r²SCAN+rVV10 predicts that a top In atom (originally bonded to 3 O and 3 F) carrying 2 C2H5 (the surface has 2 F fewer) on F-covered bixbyite In2O3(111) with 3.4 F atoms per nm² (A = 1.78 nm² per surface cell) (remark: a state may be metastable) has a Bader charge of the In atom of 1.39 e, a total net charge on the ligands (Bader) of -0.65 e, an outward movement of the In atom of 3.12 angstrom, a smallest bond length linking the indium atom to the surface of 2.19 angstrom and a remaining surface coordination of the In atom, ligands excluded of 2.
r²SCAN+rVV10 predicts that a neutral In atom on Ga's site in clean (10-10)-oriented GaN surface (lateral cell area of 1.32 nm²) has a Bader charge of the In atom (in the top atomic layer) of 1.48 e, a Bader charge of the In atom (in the second atomic layer) of 1.58 e, a Bader charge of the In atom (in the third atomic layer) of 1.55 e, a Bader charge of the In atom (in the fourth atomic layer) of 1.58 e and a Bader charge of the In atom (in the sixth atomic layer) of 1.58 e.